Calculated properties

With DFT (r2SCAN), we obtain for C49 TiSi2 (Cmcm) a density of states at the Fermi energy of 0.24 per eV per atom.
With DFT (r2SCAN), we obtain for monoclinic InCo₄Y₄ (C2/m, No. 12) a density of states at the Fermi energy of 0.56 per eV per atom.
With DFT (r2SCAN), we obtain for monoclinic Ga₂Co₂La₂C (C2/m, No. 12) a density of states at the Fermi energy of 0.46 per eV per atom.
With DFT (r2SCAN), we obtain for tetragonal In₂Au₂PdMg₅ (P4/mbm, No. 127) a density of states at the Fermi energy of 0.30 per eV per atom.
With DFT (r2SCAN), we obtain for ZrTiIr2 (P4/mmm) a density of states at the Fermi energy of 0.64 per eV per atom.
Calculations on monoclinic Ti₄GeSi₃ (P2₁/m, No. 11) with DFT (r2SCAN) yield a density of states at the Fermi energy of 0.23 per eV per atom.
With DFT (r2SCAN), we obtain for rhombohedral Cu₂Mg₂SrGe₂ (R-3m, No. 166) a density of states at the Fermi energy of 0.22 per eV per atom.
With DFT (r2SCAN), we obtain for orthorhombic ZnNi₃Y₃ (Cmcm, No. 63) a density of states at the Fermi energy of 0.59 per eV per atom.
With DFT (r2SCAN), we obtain for monoclinic ZnAu₃Ca₆ (P2₁/m, No. 11) a density of states at the Fermi energy of 0.62 per eV per atom.
Calculations on trigonal Ti₄Mg₂CN (P-3m1, No. 164) with DFT (r2SCAN) yield a density of states at the Fermi energy of 0.59 per eV per atom.
Calculations on ScTiB4 (P6/mmm) with DFT (r2SCAN) yield a density of states at the Fermi energy of 0.24 per eV per atom.
Calculations on rhombohedral Zn₉Mg₂Sr (R-3m, No. 166) with DFT (r2SCAN) yield a density of states at the Fermi energy of 0.29 per eV per atom.
Calculations on orthorhombic PtIr₂Mg₃YLa₂ (Amm2, No. 38) with DFT (r2SCAN) yield a density of states at the Fermi energy of 0.51 per eV per atom.
With DFT (r2SCAN), we obtain for hexagonal Ga₂Rh₃Mg (P6/mmm, No. 191) a density of states at the Fermi energy of 0.58 per eV per atom.
Calculations on triclinic VTi₅Se₁₀ (P-1, No. 2) with DFT (r2SCAN) yield a density of states at the Fermi energy of 0.32 per eV per atom.
With DFT (r2SCAN), we obtain for tetragonal PdRh₄Sr₂Sb₃ (P-4m2, No. 115) a density of states at the Fermi energy of 0.79 per eV per atom.